DFT results

Q: What does r²SCAN give for BO$_3$Y (Cmcm)?
A: The volume is 12 Å³/atom.

Q: What does r2SCAN+U give for CdF$_{24}$Mn$_7$Ni$_4$ (P312)?
A: The volume is 12 Å³/atom.

Task: estimate the r²SCAN result for Ba$_2$CO$_6$Te (P$\bar{1}$).
Answer: volume 17 Å³/atom

Task: estimate the r²SCAN result for OsTa$_3$ (P4/mmm).
Answer: volume 17 Å³/atom